DFT results

With HSE06 hybrid DFT, we obtain for rhombohedral Pb2MgWO6 (R3) an energy of formation of -1.9 eV/atom. Calculations on Sc3AlO (Pm-3m) with r2SCAN meta-GGA yield a phonon-limited resistivity at 300 K of 32 μΩ cm.